DFT results

Crystal  Space group  Case  Theory  Remark  Result
8H-silicon carbide  -  -0.75% strain applied along the [112̄0] axis  GFN1-xTB (tight binding)  -  total energy per atom referenced to zero strain 0.701 meV/atom; tension-positive uniaxial stress -2.661 GPa
Nb₃V₃Fe₂  R3m  -  PET-OMat-S (machine-learned potential)  -  incompressibility 186 GPa
Pt₆PbSi₂  P6̄2m  -  DFT (PBEsol)  -  V/N 15.9 A^3/atom
matlockite-type BaFCl  P4/nmm  under 3 GPa  r2SCAN+D4  -  me* 0.53 m₀
antiperovskite Mn3PdN  Pm-3m  -  r2SCAN meta-GGA  not the ground state  magnetic moment 2.28 Bohr magnetons per atom
ZnGeN₂ (zinc germanium nitride)  P6̄m2  -  PBE+D3(BJ)  -  density 5.402 g/cm3; nearest-neighbor distance averaged over all atoms 1.901 Å; a 3.293 Å; length of lattice vector c 5.434 Å; average distance from the Ge site to its 3 nearest neighbors 1.901 Å
Al₂O₃ (alumina)  R3̄  uniaxial [0001] strain of +2%, laterally clamped  DFT (PBEsol)  doubtful  reciprocal of the direction-averaged inverse hole effective mass 2.093 m₀
ordered Ge₀.₈₇₅Si₀.₁₂₅  Pmn2₁  -  PET-OMAD-S (machine-learned potential)  -  incompressibility 70 GPa
Ge8Si7C  Cm  -  DFT-LDA  -  ΔHf 0.13 eV atom⁻¹
ordered PdSe₀.₇₅S₁.₂₅  R3  +1.6% biaxial strain in (0001), no Poisson relaxation  DFT (PBEsol)  -  N(E) within ~0.4 eV of EF 0.585 states/eV per atom; total energy per atom referenced to zero strain 5.637 meV/atom; average in-plane stress (tensile positive) 3.404 GPa
Ti₆GaSn  P6̄m2  -  PET-OMat-S (machine-learned potential)  -  modulus of rigidity (Hill average) 27.05 GPa; Young's modulus (Voigt–Reuss–Hill average) 75.18 GPa; elastic constant C11 142.2 GPa; elastic constant C12 122.1 GPa; elastic constant C13 73.78 GPa; elastic constant C33 200.3 GPa
MoCSi  I4mm  biaxial ε∥ = -1.6%, (001) plane  PET-OMat-S (machine-learned potential)  without LO-TO splitting  top zone-centre optical mode 450 cm⁻¹
ordered In₀.₅Al₀.₅N  P3m1  in the InGaN₂ lattice  SevenNet-0 (machine-learned potential)  without LO-TO splitting  top zone-centre optical mode 632 cm⁻¹
MoRu  P6̄m2  biaxial ε∥ = +0.8%, (0001) plane  PET-MAD-S 1.6 (machine-learned potential)  -  V/N 14.7 A^3/atom
NbTiCr₂N₂  P4mm  -  DFT (PBE)  -  density 6.968 g/cm3; nearest-neighbor distance averaged over all atoms 2.050 Å; a 2.991 Å; length of lattice vector c 7.267 Å; average distance from the Ti site to its 5 nearest neighbors 2.149 Å
Li₃In₂Bi₂  C2/m  -  PET-MAD-S 1.6 (machine-learned potential)  without LO-TO splitting  top zone-centre optical mode 368 cm⁻¹